Simulation summary

PbGe15O32 (Cmmm) / r2SCAN / shear modulus 136 GPa / Young's modulus E 343 GPa
Be2HfF8 (P4/nnc) / r2SCAN / shear modulus 41 GPa / Young's modulus E 99 GPa
MgZnBe6O8 (I-4m2) / r2SCAN / shear modulus 111 GPa / Young's modulus E 280 GPa
LiBaN (P63/mmc) / r2SCAN / shear modulus 19 GPa / Young's modulus E 52 GPa
antiperovskite Ca3SnO (Pm-3m) / r2SCAN / shear modulus 52 GPa / Young's modulus E 121 GPa
K3W4O12 (Im-3m) / r2SCAN / shear modulus 142 GPa / Young's modulus E 354 GPa
Y2InGe2 (P4/mbm) / r2SCAN / shear modulus 36 GPa / Young's modulus E 92 GPa
Gd3ZrO (Pm-3m) / r2SCAN / shear modulus 38 GPa / Young's modulus E 95 GPa
Ta6CoB2 (P-62m) / r2SCAN / shear modulus 126 GPa / Young's modulus E 323 GPa
normal spinel Mg2SnO4 (Fd-3m) / r2SCAN / shear modulus 73 GPa / Young's modulus E 190 GPa
alpha-ZrSi / r2SCAN / shear modulus 99 GPa / Young's modulus E 243 GPa
V2W2Os (I4/mmm) / PBEsol / shear modulus 136 GPa / Young's modulus E 354 GPa